Simulation summary

## tetragonal Sc2Zr2CoNiZn2 in I4mm
WC results
remark: doubtful: it includes the strain energy of another functional's geometry
mixing energy relative to ScZrCoZn and ScZrNiZn in the P4mm structure: -6.693 meV per atom